## TiWRh3Co3 (space group P-4m2)
SevenNet-0 (machine-learned potential) results
remark: without LO-TO splitting
highest optical phonon frequency at Γ: 199 cm^-1